First-principles data

formula & space group & system & method & remark & result \\
\hline
LaNbPO(100) surface & No. 129 & 8.0 Å slab & HSE06 & doubtful: it includes the strain energy of another functional's geometry & surface energy 1.4 J/m² \\
Ag2ClF2 & Fddd & (001) surface, 4.7 Å film & HSE06 & - & work function 7.0 eV \\
HfIrCoAl & F-43m & - & PBEsol+DMFT & - & largest lasting moment of a d shell in the paramagnet 0.713 μB; largest instantaneous moment of a d shell 1.517 μB \\
TiAl₇ & No. 10 & Ta(Ti), 1 out of 4 & PBEsol & - & substitution energy 0.4 eV \\
TiMo₂Al₂ & - & thin (100)-oriented layer, thickness ≈ 10 Å, indices referred to the ordered cell, Pt substituted for the outermost Al & optB88-vdW & - & density of states within about 0.2 eV of the Fermi level 0.929 states/eV per atom \\
GaAlTe₃ & No. 9 & - & HSE06 & - & calculated band gap 1.4 eV \\
RuIr₄(110) surface & No. 87 & 4.3 Å slab & optB88-vdW & - & density of states within about 0.2 eV of the Fermi level 1.964 states/eV per atom \\
AgCuAuI4 & C2 & - & GFN1-xTB (tight binding) & - & density of states within about 0.4 eV of the Fermi level 1.182 states/eV per atom \\
TiMoS2Se2 & P3m1 & neutral F interstitial, 24-atom cell, from the pure elements & PET-MAD-S 1.6 (machine-learned potential) & doubtful: it includes the strain energy of another functional's geometry & defect formation energy -2.4 eV \\
ZnInNO & Pmc21 & (010) surface, 5.8 Å film & HISS+SOC & doubtful: the cells may differ in a second way, such as a distortion that only some of them made, so their differences needn't come from the stated change & ionization potential 6.3 eV \\
ZrTe₂ & No. 186 & - & r2SCAN+D3(BJ) & - & lattice constant a 3.984 Å; lattice constant c 13.74 Å \\
Zr₆C₅O(010) surface & No. 12 & 4.9 Å slab & HSE06 & - & calculated band gap 0.0 eV \\
La₂IrIn₈ & No. 123 & Inᵢ×, 33-atom supercell, referenced to the pure elements & SOGGA & doubtful: it includes the strain energy of another functional's geometry & defect formation energy 0.6 eV \\
RuAsSe(110) surface & No. 14 & 8.2 Å slab & PBEsol & - & surface energy 1.4 J/m² \\
Cs3KCl4 & Cmmm & neutral K vacancy, 32-atom cell, from the pure elements & r2SCAN & - & defect formation energy 5.6 eV \\
SnGe6Si & Amm2 & neutral Si-on-Ge antisite (site 2 of 4), 32-atom cell, from the pure elements & LDA & doubtful: it includes the strain energy of another functional's geometry & defect formation energy 0.1 eV \\
Ga₄NP₂Sb & No. 156 & V(Ga)× (next to 3 P), 32-atom supercell & HSE06 & - & density of states within about 0.4 eV of the Fermi level 0.113 states/eV per atom \\
ordered AuBr₀.₅I₀.₅ & No. 101 & two-dimensional crystal, 2-layer stack & HISS & doubtful & ionization potential 5.1 eV \\
ordered Si₀.₂₅Ge₀.₇₅S₂ & No. 1 & - & r2SCAN+D3(BJ) & - & hole mass (harmonic mean over directions) 1.456 m_e; shear modulus (Hill average) 9.32 GPa; Young's modulus (Hill average) 23.68 GPa; energy of mixing from SiS2 and GeS2 in the P21/c structure 0.796 meV/atom; Poisson's ratio (Hill average) 0.270 \\
Zr₂Ir₂CoNiAl₂ & No. 115 & Cu(Ni), 1 out of 4 & PBEsol & - & density of states within about 0.4 eV of the Fermi level 0.551 states/eV per atom; spin polarisation near the Fermi level 12.93 %; largest spin moment on one atom 1.076 μB \\
CoSi & Pnma & (100) surface, 7.9 Å film & rMS-RPBEl & - & net moment 0.4 μB per atom \\
Cd2Hg4SeS5 & P1 & - & MACE-MPA-0+D3(BJ) (machine-learned potential) & - & shear modulus (Hill average) 12.51 GPa; Young's modulus (Hill average) 34.85 GPa; highest zone-centre vibration of the computed cell 273.3 cm⁻¹; energy of mixing from CdHg2Se3 and CdHg2S3 in the Cc structure 3.000 meV/atom; Poisson's ratio (Hill average) 0.393; longitudinal speed of sound in a polycrystal 3.269 km/s \\
BaH2O7Cl2 & C2/c & Te substituting for Cl, 1 in 4 & r2SCAN & - & calculated widest gap near the Fermi level 4.328 eV; calculated gap between filled and empty levels 0.763 eV \\
MgHfTi₂O₇ & No. 5 & V(Ti)×, 33-atom supercell, referenced to the pure elements & r2SCAN+rVV10 & doubtful: it includes the strain energy of another functional's geometry & defect formation energy 16.3 eV \\